We ran r2SCAN meta-GGA on the H–N complex (Hᵢ–N_{O}) in bixbyite In₂O₃ (Ia3̄, No. 206) (spin magnetic moments of 1 and 0 μB in charge states +1 and 0, respectively, metastable in charge state +1) (remark: one charge is never the lowest (negative U)) and found that its offset ΔQ of the potential energy curve minima for charge states +1 and 0 is 1.95 amu^½ Å and its largest shift in atomic position between the relaxed +1 and 0 charge states is 0.15 Å.

We ran HSE06 hybrid DFT on H interstitial (H_i) near the interface, o-Hf₀.₅Zr₀.₅O₂(100) on a-Al₂O₃ (0.2 Å from interface 2 on the orthorhombic Hf₀.₅Zr₀.₅O₂ side, q = +1: bonded to 1 O, q = -1: bonded to 1 Al) (remark: one site in one model; its depth differs with its charge; this method missed its lab check; includes rebonding) and found that its total mass-weighted displacement, +1/-1 is 10.2 amu^½ Å.

We ran HSE06 hybrid DFT on the N–N complex (NO–NO) in m-HfO₂ (3-fold Hf-coordinated O site (mean distance 2.08 Å) and 3-fold Hf-coordinated O site (mean distance 2.08 Å), total magnetic moment 1 μB for q = +3 and 2 μB for q = +2, metastable configuration for q = +2) (remark: it has rearranged away from the named sites) and found that its offset ΔQ of the potential energy curve minima for charge states +3 and +2 is 2.95 amu^½ Å and its largest shift in atomic position between the relaxed +3 and +2 charge states is 0.34 Å.

When P on C's site next to P on Si's site in 4H-SiC (P63mc) (on the hexagonal site of C and the quasi-cubic site of Si, net spin 0 μB at charge +2 and 1 μB at charge +1) is calculated with HSE06 hybrid DFT (remark: one charge is never the lowest (negative U); the pair isn't bound at some charges), the offset ΔQ of the potential energy curve minima for charge states +2 and +1 is 1.42 amu^½ Å and the largest shift in atomic position between the relaxed +2 and +1 charge states is 0.21 Å.

We ran HSE06 hybrid DFT on the Li–Al complex (LiZn–AlZn) in monoclinic InGaZnO₄ (P2/m, No. 10) (ordered-cation model, N↑ − N↓ equivalent to 1 μB at q = +1 and 0 μB at q = 0) and found that its offset ΔQ of the potential energy curve minima for charge states +1 and 0 is 4.20 amu^½ Å and its largest shift in atomic position between the relaxed +1 and 0 charge states is 0.32 Å.

When Ti-site Pd (PdTi) in tetragonal SrTiO₃ (spin magnetic moments of 0 and 1 μB in charge states 0 and -1, respectively) is calculated with DD-r²SCAN (remark: depends on the cell's size; may include a distortion of the host itself), the offset ΔQ of the potential energy curve minima for charge states 0 and -1 is 2.27 amu^½ Å and the largest shift in atomic position between the relaxed 0 and -1 charge states is 0.19 Å.

We ran HISS on Au on Hf's site in HfZrO4 (Pc) (net spin 1 μB at charge -4 and 0 μB at charge -5, in a metastable form at charge -4) (remark: one charge is never the lowest (negative U); it has rearranged away from the named sites; an unsure charge correction) and found that its offset ΔQ of the potential energy curve minima for charge states -4 and -5 is 4.10 amu^½ Å and its largest shift in atomic position between the relaxed -4 and -5 charge states is 0.24 Å.

When In substituting for Hf near the a-HfO₂/a-InGa₃Zn₂O₈ interface (distance to interface 2 = 1.4 Å, in a-HfO₂, O coordination number 6) is calculated with HSE06 hybrid DFT (remark: one site in one model; involves a charge at which the stack's own anions bond to each other; not converged with the cell's size; this method missed its lab check; includes rebonding), the total mass-weighted displacement, +1/-1 is 9.9 amu^½ Å.

When an O vacancy near the interface of nitrided SiO2 on 4H-SiC(11-20) (distance to interface 1 = 4.6 Å, in a-SiO₂, Si coordination number 2) is calculated with HSE06 hybrid DFT (remark: one site in one model; a metastable level; this method missed its lab check; includes rebonding), the total mass-weighted displacement, +2/+1 is 11.4 amu^½ Å.

When a Si vacancy (VSi) in tetragonal ZrSiO₄ (I4₁/amd, No. 141) (spin magnetic moments of 1 and 0 μB in charge states -3 and -4, respectively) is calculated with HISS (remark: one charge is never the lowest (negative U)), the offset ΔQ of the potential energy curve minima for charge states -3 and -4 is 3.26 amu^½ Å and the largest shift in atomic position between the relaxed -3 and -4 charge states is 0.23 Å.

We ran HISS on an O vacancy (VO) in rhombohedral LaAlO₃ (spin magnetic moments of 0 and 1 μB in charge states +2 and +1, respectively) and found that its offset ΔQ of the potential energy curve minima for charge states +2 and +1 is 2.94 amu^½ Å and its largest shift in atomic position between the relaxed +2 and +1 charge states is 0.15 Å.

We ran r2SCAN meta-GGA on Al-site In (InAl) in α-Al₂O₃ (spin magnetic moments of 0 and 1 μB in charge states 0 and -1, respectively) (remark: one charge is never the lowest (negative U)) and found that its offset ΔQ of the potential energy curve minima for charge states 0 and -1 is 2.62 amu^½ Å and its largest shift in atomic position between the relaxed 0 and -1 charge states is 0.20 Å.

When the vacancy–Mn complex (VN–MnGa) in GaN (spin magnetic moments of 4 and 3 μB in charge states +3 and +2, respectively) is calculated with DD-r²SCAN, the offset ΔQ of the potential energy curve minima for charge states +3 and +2 is 3.75 amu^½ Å and the largest shift in atomic position between the relaxed +3 and +2 charge states is 0.25 Å.

We ran HISS on an Al vacancy (VAl) in AlAs (spin magnetic moments of 2 and 1 μB in charge states -1 and -2, respectively) (remark: the spin is unsure) and found that its offset ΔQ of the potential energy curve minima for charge states -1 and -2 is 3.64 amu^½ Å and its largest shift in atomic position between the relaxed -1 and -2 charge states is 0.33 Å.

When B at an interstitial site (Bᵢ) in quartz (SiO₂) (P3₂21, No. 154) (spin magnetic moments of 1 and 0 μB in charge states +2 and +1, respectively, metastable in charge state +2) is calculated with HISS (remark: one charge is never the lowest (negative U)), the offset ΔQ of the potential energy curve minima for charge states +2 and +1 is 3.87 amu^½ Å and the largest shift in atomic position between the relaxed +2 and +1 charge states is 0.32 Å.

We ran r2SCAN meta-GGA on S at a substitutional site (SC) in cubic diamond (C) (spin magnetic moments of 0 and 1 μB in charge states +2 and +1, respectively) and found that its offset ΔQ of the potential energy curve minima for charge states +2 and +1 is 0.91 amu^½ Å and its largest shift in atomic position between the relaxed +2 and +1 charge states is 0.15 Å.

When V_O near the a-HfO₂/1L-MoS₂ interface (distance to interface 1 = 5.2 Å, in a-HfO₂, Hf coordination number 4) is calculated with HSE06+D3(BJ) (remark: one site in one model; one charge is only metastable; a nearby site is lower; a lower state of another sort isn't counted; not converged with the cell's size; a lower structure may be missing; this method missed its lab check; includes rebonding), the total mass-weighted displacement, +2/+1 is 17.8 amu^½ Å.

We ran HISS on Ge-site Rh (RhGe) in rutile GeO₂ (spin magnetic moments of 1 and 0 μB in charge states 0 and -1, respectively) and found that its offset ΔQ of the potential energy curve minima for charge states 0 and -1 is 0.84 amu^½ Å and its largest shift in atomic position between the relaxed 0 and -1 charge states is 0.06 Å.

When a W vacancy (VW) in 2H-WS₂ (spin magnetic moments of 2 and 1 μB in charge states -2 and -3, respectively) is calculated with r2SCAN meta-GGA (remark: the spin is unsure; one charge would lose its carrier to a band; an unsure charge correction), the offset ΔQ of the potential energy curve minima for charge states -2 and -3 is 1.27 amu^½ Å and the largest shift in atomic position between the relaxed -2 and -3 charge states is 0.05 Å.

When Ga-site Sb (SbGa) in GaAs (spin magnetic moments of 0 and 1 μB in charge states +2 and +1, respectively) is calculated with HSE06 hybrid DFT, the offset ΔQ of the potential energy curve minima for charge states +2 and +1 is 1.98 amu^½ Å and the largest shift in atomic position between the relaxed +2 and +1 charge states is 0.09 Å.

We ran HISS on the vacancy–C complex (VAl–CN) in AlN (spin magnetic moments of 1 and 0 μB in charge states -1 and -2, respectively) (remark: one charge is never the lowest (negative U)) and found that its offset ΔQ of the potential energy curve minima for charge states -1 and -2 is 1.21 amu^½ Å and its largest shift in atomic position between the relaxed -1 and -2 charge states is 0.14 Å.

When Zr-site Ti (TiZr) in m-ZrO₂ (spin magnetic moments of 1 and 0 μB in charge states +1 and 0, respectively) is calculated with HSE06 hybrid DFT (remark: the same atoms are lower as another defect), the offset ΔQ of the potential energy curve minima for charge states +1 and 0 is 2.62 amu^½ Å and the largest shift in atomic position between the relaxed +1 and 0 charge states is 0.24 Å.